Simulation summary

bare non-crystalline Al₂O₃, surface Al atom (bonded to 3 O, and to O of the adsorbate; 0.2 Å below the adsorbate-free surface's top heavy atom) beside adsorbed atomic O, adsorbed at an areal density of 0.90/nm² by HSE06 ΔSCF on r2SCAN+rVV10 geometries (remark: one small patch, and a learned potential made the glass) -> Al 2p3/2 binding energy shift relative to the substrate peak -0.10 eV